Simulation summary

Calculations on an isolated pair of neutral O and La atoms (lowest electronic state found, relative to the separate atoms) with scalar-relativistic PBE0 (remark: not checked against measurements) yield an interaction potential at an internuclear distance of 0.2 Å of 8121.2 eV, an interaction potential at an internuclear distance of 0.25 Å of 4988.0 eV, an interaction potential at an internuclear distance of 0.3 Å of 3292.1 eV, an interaction potential at an internuclear distance of 0.4 Å of 1627.4 eV, an interaction potential at an internuclear distance of 0.45 Å of 1173.0 eV and an interaction potential at an internuclear distance of 0.5 Å of 859.9 eV.

Calculations on an O atom (bonded to 4 In; 4.00 Å from the defect) at an O vacancy holding two H (charge 0; as two H on metals; the missing O was bonded to 4 In; nearest metals In at 2.1 Å, In at 2.2 Å, In at 2.7 Å, In at 3.0 Å and In at 3.5 Å) in amorphous In-Zn oxide (In:Zn = 2:1) with HSE06 on r2SCAN geometries (remark: such values missed their lab check; a learned potential made the glass; the structure isn't a minimum in HSE06) yield a ¹⁷O quadrupolar coupling constant C_Q of 1.99 MHz.

With transition-state theory on rev-vdW-DF2//r2SCAN+rVV10, we obtain for the reaction [C2H3O2]* + Hf(NO3)4 → NO3* + [C2H3O2]Hf(NO3)3* at a full inhibitor layer of acetic acid (bound by AcOH → C2H3O2* + ½ H2; 7.4 per nm²) on clean W(110) surface (1.48 nm² supercell, gas pressure 10 Pa) (remark: not checked against measurements; from a constrained structure, not a true saddle; its electronic state is in doubt; the adsorbed precursor is ionized, so this holds only at about one per cell; the final products' energy is unknown; with estimated vibrations) a log₁₀ of the net reaction rate per surface site (s⁻¹) at 150 °C, side reactions ignored of -47.2, a log₁₀ of the net reaction rate per surface site (s⁻¹) at 250 °C, side reactions ignored of -38.7 and a log₁₀ of the net reaction rate per surface site (s⁻¹) at 350 °C, side reactions ignored of -32.9.

With DD-r2SCAN, we obtain for Ca<sub>Hf</sub> in monoclinic hafnium(IV) oxide in P2<sub>1</sub>/c, monoclinic (total spin moment of 0 μB in the 0 charge state and 1 μB in the -1 charge state, with a metastable structure in the -1 charge state) (remark: one charge is never the lowest (negative U); from an extrapolated curve; such values missed their lab check) a relaxation energy in charge state 0, from the equilibrium geometry of charge state -1 of 2.92 eV.

With r2SCAN molecular dynamics, we obtain for the recoil ejection of F from the surface of (OH + H)/Si(100)-(2×1) (one pair per dimer, all OH on one side of the row, then OH → F at 1.7 nm⁻²) (single trajectory, F bonded to 1 surface Si atom and 0.66 Å lower than the highest atom, given 6.878 eV of kinetic energy along the outward normal, 1.18 nm² supercell, T = 0 K) a kinetic energy of the fluorine atom's motion normal to the surface at 6.72 fs into the trajectory of 5.32 eV, a kinetic energy of the fluorine atom's motion normal to the surface at 14.71 fs into the trajectory of 3.54 eV, a kinetic energy of the fluorine atom's motion normal to the surface at 23.7 fs into the trajectory of 2.36 eV, a kinetic energy of the fluorine atom's motion normal to the surface at 34.2 fs into the trajectory of 1.67 eV, a kinetic energy of the fluorine atom's motion normal to the surface at 47.7 fs into the trajectory of 1.25 eV and a kinetic energy of the fluorine atom's motion normal to the surface at 62.7 fs into the trajectory of 1.05 eV.

Calculations on Mg<sub>Al</sub> in zinc-blende aluminium arsenide (1E20 defects/cc, defect charge -1, free-carrier scattering off) with HSE06 (partly with r2SCAN force constants) + T-matrix and Boltzmann transport (remark: the same calculation in r2SCAN missed its lab check on dopants that give free carriers; the defect's scattering is probably a little low) yield a lattice contribution to thermal conductivity at 300 K including boundary scattering with L<sub>b</sub> = 20 nm of 7.68 W/(m K), a lattice contribution to thermal conductivity at 300 K including boundary scattering with L<sub>b</sub> = 100 nm of 17.8 W/(m K) and a lattice contribution to thermal conductivity at 300 K including boundary scattering with L<sub>b</sub> = 1000 nm of 36.3 W/(m K).

With DFT (r2SCAN), we obtain for an O atom (bonded to 1 In, 1 Ga and 1 Zn; 3.29 Å from the defect) at an O vacancy holding one H (charge -1; as H on metal; the missing O was bonded to 2 In and 1 Ga; nearest metals In at 1.4 Å, In at 1.8 Å, Ga at 2.3 Å, Zn at 3.4 Å and Zn at 3.4 Å) in a-In–Ga–Zn–O with cation ratio In:Ga:Zn = 1:3:2 (remark: not checked against measurements; a learned potential made the glass; metals trap two of the electrons, and in HSE06 such forms are almost never as stable as charge +1; without the cell's charged background, about 0.2 eV higher per unit of positive charge; with the core hole its sign may differ) an initial-state ΔBE(O 1s) vs. the O mean in the defect-free film of -0.53 eV and an O 1s BE shift (initial state only, same atom, defective minus pristine) of 0.04 eV.

With DFT (r2SCAN), we obtain for the Zr_Cu-C_i pair in Cu (copper) in Fm-3m, cubic (2.10 Å pair in a 108-site cell, 4 host atoms common to both first shells, C–Cu coordination number 5) a d<sub>min</sub>(C-Cu) of 1.87 Å.